Calculated properties

With RPBE//rev-vdW-DF2, we obtain for CH3OH* on Ru(0001) at an EtCp precoverage of 1.3 nm⁻² (supercell area of 1.59 nm²) (remark: the same calculation in rev-vdW-DF2 missed its lab check on clean surfaces; the clean surface's cell may differ in width) a ΔE_ads relative to the clean surface (positive = weaker adsorption) of 0.10 eV.
With RPBE//rev-vdW-DF2, we obtain for MoCl4 adsorbed on Cl-precovered Mo(110) with 8.0 Cl atoms per nm² (supercell area of 1.12 nm²) (remark: the same calculation in rev-vdW-DF2 missed its lab check on clean surfaces; the layer rearranges into a higher form than its reference, and a lower one may exist; an adsorbed state may be short-lived; it may split as it lands) a ΔE_ads relative to the clean surface (positive = weaker adsorption) of 5.97 eV.
Calculations on Rh(acac)3* on Rh(111) with 15.9 Si* per nm² (1.57 nm² cell, acac: acetylacetonate) with RPBE//rev-vdW-DF2 (remark: the same calculation in rev-vdW-DF2 missed its lab check on clean surfaces; it binds differently on the clean surface) yield a ΔE_ads relative to the clean surface (positive = weaker adsorption) of -1.25 eV.